Relaxed structures from a DFT study of B on In's site in InAl3P4 (P-43m)

They can include metastable forms and reference structures, such as a clean host or a free molecule. Learned potentials proposed many of the starting structures, and made any amorphous part.

A periodic cell (Al18BIn5P24), relaxed in r2SCAN with forces of up to 0.22 eV/Å left:
48
Lattice="-5.5794 -5.5794 5.5794 -5.5794 5.5794 5.5794 -5.5794 0 -11.1589" pbc="T T T"
Al -8.289 0.041 -8.431
P -7.076 1.509 -7.002
Al -8.449 -2.865 -5.621
In -5.612 0 -5.551
Al -8.451 2.884 -5.562
P -9.961 -4.364 -4.387
P -7.092 -1.516 -4.143
P -12.652 -1.434 -4.084
P -9.702 1.458 -4.123
Al -11.191 -2.87 -2.869
Al -11.145 2.89 -2.885
Al -8.373 -0.023 -2.792
Al -5.569 2.776 -2.781
Al -2.708 -0.008 -2.702
P -7.068 -4.154 -1.511
P -9.707 -1.531 -1.51
P -12.602 1.516 -1.529
P -9.715 4.146 -1.458
P -4.136 -1.446 -1.45
P -7.037 1.434 -1.439
P -15.531 -1.18 -1.203
In -11.159 -0.003 -0.079
Al -8.368 -2.827 -0.003
Al -8.368 2.801 -0.001
In -5.575 -0.003 0.068
P -1.204 -1.175 1.195
P -12.598 -1.443 1.442
P -9.702 1.433 1.435
P -9.668 -4.153 1.506
P -7.027 -1.528 1.503
P -4.135 1.515 1.523
P -7.018 4.15 1.451
Al -14.027 -0.009 2.696
Al -8.363 -0.022 2.786
Al -11.168 2.777 2.776
Al -5.546 -2.871 2.863
Al -5.591 2.889 2.878
P -9.642 -1.518 4.134
P -4.082 -1.437 4.075
P -7.033 1.457 4.119
P -6.777 -4.365 4.384
In -11.12 0.001 5.541
B -5.58 -5.564 5.578
Al -8.288 -2.865 5.616
In -5.576 -0.005 5.575
Al -8.284 2.884 5.557
P -9.659 1.509 6.997
Al -8.446 0.04 8.424

A periodic cell (Al18BIn5P24, charge +2), relaxed in r2SCAN with forces of up to 0.19 eV/Å left:
48
Lattice="-5.5794 -5.5794 5.5794 -5.5794 5.5794 5.5794 -5.5794 0 -11.1589" pbc="T T T"
P -6.372 -0.757 -9.675
Al -8.3 0.192 -8.396
P -7.121 1.554 -6.897
Al -8.067 -2.488 -5.942
In -11.148 -0.004 -5.543
In -5.568 0.056 -5.533
Al -8.473 2.932 -5.52
P -10.368 -4.763 -4.078
P -7.073 -1.471 -4.126
P -9.688 1.464 -4.128
Al -11.293 -2.854 -2.788
Al -8.397 -0.006 -2.772
Al -5.578 2.77 -2.774
Al -11.011 2.892 -2.834
Al -2.705 -0.011 -2.737
P -12.546 1.49 -1.596
P -7.094 -4.16 -1.519
P -9.725 -1.542 -1.525
P -4.182 -1.428 -1.495
P -7.038 1.422 -1.437
P -9.679 4.105 -1.337
In -11.145 -0.023 -0.054
Al -8.385 -2.832 -0.018
In -5.595 -0.008 0.076
Al -8.345 2.741 0.052
P -9.658 -4.132 1.52
P -7.032 -1.544 1.468
P -12.602 -1.436 1.461
P -9.701 1.4 1.457
P -4.142 1.537 1.479
P -7.034 4.121 1.466
Al -11.19 2.735 2.743
Al -5.573 -2.861 2.816
Al -14.014 -0.106 2.787
Al -8.369 -0.078 2.759
Al -5.573 2.904 2.849
P -4.105 -1.382 4.004
P -9.648 -1.527 4.126
P -6.989 1.405 4.07
P -6.788 -4.345 4.318
Al -8.655 2.492 5.231
In -11.191 -0.072 5.508
Al -8.292 -2.862 5.582
P -7.072 -1.451 7.05
P -9.72 1.444 6.996
Al -8.435 0.015 8.38
P -9.932 -1.175 9.908
B -11.157 0.033 10.956

A periodic cell (Al36BIn11P48), relaxed in r2SCAN:
96
Lattice="5.5794 11.1589 5.5794 5.5794 5.5794 -11.1589 -5.5794 11.1589 -5.5794" pbc="T T T"
Al 0.02 14.043 -14.036
P 1.454 15.299 -12.618
In -0.005 11.177 -11.159
Al 2.792 13.97 -11.159
In 0.007 16.767 -11.166
Al 2.789 19.529 -11.177
Al 2.871 8.304 -11.138
P 4.126 9.72 -9.701
P 1.455 12.638 -9.698
P -1.45 15.307 -9.716
P 4.128 15.31 -9.702
P 1.461 18.213 -9.696
P 4.135 20.861 -9.715
Al 2.872 5.612 -8.453
Al 5.568 8.298 -8.454
Al -0.023 8.397 -8.356
Al 2.789 11.175 -8.367
Al -0.001 13.982 -8.365
Al 5.584 13.972 -8.368
Al 2.791 16.759 -8.354
Al 5.598 19.537 -8.359
Al 2.814 22.344 -8.389
Al -2.874 11.192 -8.292
P 7.023 9.659 -7.09
P 4.155 23.832 -7.092
P 4.12 7.057 -7.041
P 1.45 9.726 -7.033
P -1.46 12.637 -7.045
P 4.124 12.64 -7.036
P 1.445 15.321 -7.01
P 7.041 15.304 -7.031
P 4.114 18.229 -7.019
P 7.076 20.83 -7.002
P 1.47 20.9 -7.038
Al 2.806 2.816 -5.606
In 0.003 5.597 -5.589
Al 2.798 8.4 -5.582
Al -2.875 8.46 -5.562
In -0.003 11.188 -5.577
In 5.626 11.184 -5.614
Al -2.873 13.879 -5.596
Al 2.795 13.979 -5.572
Al 8.461 14.044 -5.599
In 5.583 16.765 -5.579
Al 2.771 19.555 -5.552
In -0.033 16.763 -5.538
P -4.37 12.383 -4.374
P 9.955 15.549 -4.377
P 7.101 12.674 -4.157
P 1.464 7.056 -4.128
P -1.456 9.719 -4.13
P 4.152 9.741 -4.137
P 1.465 12.636 -4.121
P -1.507 15.237 -4.14
P 4.125 15.32 -4.113
P 7.029 18.224 -4.109
P 1.424 18.254 -4.063
P 4.072 20.909 -4.081
Al -2.868 11.156 -2.872
Al -2.776 5.569 -2.778
Al 2.796 5.594 -2.793
Al 0.005 8.392 -2.792
Al 5.592 8.4 -2.788
Al 2.806 11.18 -2.792
Al -0.014 13.951 -2.791
Al 5.609 13.975 -2.812
Al 2.772 16.765 -2.771
Al 0.024 2.723 -2.712
Al -0.017 19.623 -2.699
P 1.459 4.141 -1.457
P -1.455 7.057 -1.461
P 4.126 7.062 -1.46
P 1.462 9.729 -1.454
P -1.5 12.606 -1.504
P 4.141 12.65 -1.47
P 7.082 15.328 -1.511
P -1.468 18.198 -1.471
P 1.451 15.281 -1.446
P 4.07 18.252 -1.429
P 1.208 21.127 -1.207
B 0.002 0.016 0.001
In 0.002 5.601 0
Al 2.795 8.391 0.003
In 0.005 11.194 0.001
In 5.581 11.185 -0.001
Al 2.804 13.957 0.019
In 0.001 16.761 -0.003
P 7.048 12.642 1.442
P 1.461 7.057 1.459
P 4.132 9.725 1.459
P 1.507 12.613 1.505
P 4.161 15.252 1.495
P 1.468 18.197 1.467
Al 2.78 5.567 2.775
Al 2.877 11.162 2.874
P 4.375 12.39 4.373

A periodic cell (Al18BIn5P24), relaxed in HSE06:
48
Lattice="-5.5794 -5.5794 5.5794 -5.5794 5.5794 5.5794 -5.5794 0 -11.1589" pbc="T T T"
Al -8.287 0.042 -8.437
P -7.083 1.512 -7.003
Al -8.453 -2.867 -5.624
In -5.618 0.004 -5.553
Al -8.456 2.888 -5.564
P -9.96 -4.363 -4.386
P -7.094 -1.518 -4.145
P -12.653 -1.432 -4.079
P -9.702 1.455 -4.126
Al -11.193 -2.874 -2.872
Al -11.142 2.892 -2.886
Al -8.371 -0.022 -2.791
Al -5.564 2.777 -2.786
Al -2.704 -0.01 -2.701
P -7.071 -4.158 -1.509
P -9.71 -1.532 -1.513
P -12.6 1.519 -1.531
P -9.717 4.148 -1.451
P -4.14 -1.443 -1.449
P -7.027 1.431 -1.44
P -15.533 -1.178 -1.203
In -11.159 -0.003 -0.082
Al -8.368 -2.825 -0.002
Al -8.367 2.795 -0.003
In -5.573 -0.003 0.075
P -1.202 -1.178 1.197
P -12.596 -1.442 1.44
P -9.706 1.432 1.435
P -7.018 4.147 1.446
P -9.665 -4.159 1.503
P -7.023 -1.532 1.507
P -4.134 1.52 1.525
Al -14.031 -0.01 2.694
Al -8.364 -0.024 2.785
Al -11.172 2.776 2.777
Al -5.542 -2.874 2.866
Al -5.592 2.892 2.881
P -9.642 -1.519 4.14
P -4.081 -1.431 4.073
P -7.035 1.456 4.118
P -6.777 -4.363 4.382
In -11.118 0.004 5.544
B -5.581 -5.562 5.579
Al -8.282 -2.867 5.618
In -5.578 -0.009 5.574
Al -8.281 2.889 5.557
P -9.653 1.51 6.996
Al -8.448 0.04 8.43

A periodic cell (Al18BIn5P24, charge +2), relaxed in HSE06:
48
Lattice="-5.5794 -5.5794 5.5794 -5.5794 5.5794 5.5794 -5.5794 0 -11.1589" pbc="T T T"
P -6.364 -0.752 -9.662
Al -8.298 0.198 -8.402
P -7.121 1.557 -6.898
Al -8.068 -2.477 -5.949
In -11.15 -0.013 -5.542
In -5.573 0.058 -5.53
Al -8.472 2.937 -5.521
P -10.364 -4.762 -4.069
P -7.074 -1.472 -4.12
P -9.689 1.463 -4.135
Al -11.298 -2.854 -2.792
Al -8.401 -0.003 -2.771
Al -5.577 2.771 -2.777
Al -11.008 2.892 -2.834
Al -2.693 -0.01 -2.741
P -12.546 1.492 -1.597
P -7.103 -4.162 -1.525
P -9.721 -1.552 -1.529
P -4.185 -1.418 -1.501
P -7.029 1.417 -1.438
P -9.685 4.104 -1.328
In -11.14 -0.024 -0.067
Al -8.379 -2.832 -0.014
Al -8.346 2.73 0.049
In -5.594 -0.009 0.08
P -9.656 -4.135 1.521
P -7.029 -1.544 1.479
P -12.593 -1.432 1.453
P -9.708 1.393 1.455
P -4.149 1.541 1.482
P -7.031 4.12 1.452
Al -11.19 2.731 2.747
Al -5.572 -2.871 2.82
Al -14.017 -0.117 2.787
Al -8.374 -0.079 2.764
Al -5.575 2.913 2.851
P -4.111 -1.372 3.995
P -9.652 -1.53 4.133
P -6.98 1.399 4.066
P -6.79 -4.346 4.323
Al -8.659 2.488 5.219
In -11.189 -0.059 5.502
Al -8.292 -2.866 5.586
P -9.715 1.443 6.995
P -7.081 -1.448 7.053
Al -8.44 0.015 8.388
P -9.934 -1.174 9.915
B -11.155 0.037 10.964

A periodic cell (Al18BIn5P24), relaxed in DD-RSH-CAM with forces of up to 0.12 eV/Å left:
48
Lattice="-5.5794 -5.5794 5.5794 -5.5794 5.5794 5.5794 -5.5794 0 -11.1589" pbc="T T T"
Al -8.289 0.041 -8.431
P -7.076 1.509 -7.002
Al -8.449 -2.865 -5.621
In -5.612 0 -5.551
Al -8.451 2.884 -5.562
P -9.961 -4.364 -4.387
P -7.092 -1.516 -4.143
P -12.652 -1.434 -4.084
P -9.702 1.458 -4.123
Al -11.191 -2.87 -2.869
Al -11.145 2.89 -2.885
Al -8.373 -0.023 -2.792
Al -5.569 2.776 -2.781
Al -2.708 -0.008 -2.702
P -7.068 -4.154 -1.511
P -9.707 -1.531 -1.51
P -12.602 1.516 -1.529
P -9.715 4.146 -1.458
P -4.136 -1.446 -1.45
P -7.037 1.434 -1.439
P -15.531 -1.18 -1.203
In -11.159 -0.003 -0.079
Al -8.368 -2.827 -0.003
Al -8.368 2.801 -0.001
In -5.575 -0.003 0.068
P -1.204 -1.175 1.195
P -12.598 -1.443 1.442
P -9.702 1.433 1.435
P -9.668 -4.153 1.506
P -7.027 -1.528 1.503
P -4.135 1.515 1.523
P -7.018 4.15 1.451
Al -14.027 -0.009 2.696
Al -8.363 -0.022 2.786
Al -11.168 2.777 2.776
Al -5.546 -2.871 2.863
Al -5.591 2.889 2.878
P -9.642 -1.518 4.134
P -4.082 -1.437 4.075
P -7.033 1.457 4.119
P -6.777 -4.365 4.384
In -11.12 0.001 5.541
B -5.58 -5.564 5.578
Al -8.288 -2.865 5.616
In -5.576 -0.005 5.575
Al -8.284 2.884 5.557
P -9.659 1.509 6.997
Al -8.446 0.04 8.424

A periodic cell (Al18BIn5P24, charge +2), relaxed in DD-RSH-CAM:
48
Lattice="-5.5794 -5.5794 5.5794 -5.5794 5.5794 5.5794 -5.5794 0 -11.1589" pbc="T T T"
P -6.366 -0.753 -9.663
Al -8.296 0.198 -8.403
P -7.126 1.56 -6.896
Al -8.073 -2.482 -5.949
In -11.149 -0.015 -5.541
In -5.575 0.057 -5.529
Al -8.473 2.939 -5.519
P -10.362 -4.761 -4.069
P -7.081 -1.477 -4.118
P -9.686 1.464 -4.133
Al -11.299 -2.857 -2.793
Al -8.402 -0.003 -2.771
Al -5.577 2.77 -2.777
Al -11.007 2.894 -2.836
Al -2.693 -0.01 -2.74
P -12.546 1.496 -1.602
P -7.106 -4.16 -1.528
P -9.719 -1.557 -1.534
P -4.184 -1.419 -1.505
P -7.03 1.417 -1.439
P -9.682 4.101 -1.328
In -11.14 -0.024 -0.07
Al -8.38 -2.833 -0.014
Al -8.346 2.729 0.05
In -5.593 -0.01 0.083
P -9.654 -4.134 1.524
P -7.032 -1.547 1.482
P -12.594 -1.432 1.456
P -9.706 1.394 1.457
P -4.147 1.545 1.486
P -7.033 4.119 1.454
Al -11.191 2.731 2.746
Al -5.572 -2.871 2.82
Al -14.019 -0.117 2.787
Al -8.374 -0.079 2.765
Al -5.575 2.914 2.852
P -4.109 -1.373 3.99
P -9.649 -1.533 4.131
P -6.98 1.399 4.065
P -6.791 -4.344 4.322
Al -8.654 2.493 5.219
In -11.188 -0.058 5.502
Al -8.291 -2.866 5.586
P -9.71 1.448 6.996
P -7.084 -1.45 7.057
Al -8.44 0.016 8.388
P -9.931 -1.175 9.913
B -11.155 0.037 10.962
